First-principles data

r2SCAN+rVV10 on rescaled PBEsol geometries run on Ru in P63/mmc, (0 1 -1 12) free surface, miscut from (0001), without reconstruction (remark: not checked against measurements) finished: WF = 4.91 eV
RPBE run on Cu(100) with a top layer of composition Cu0.75Co0.25 (remark: the added element's arrangement is assumed) finished: WF = 4.33 eV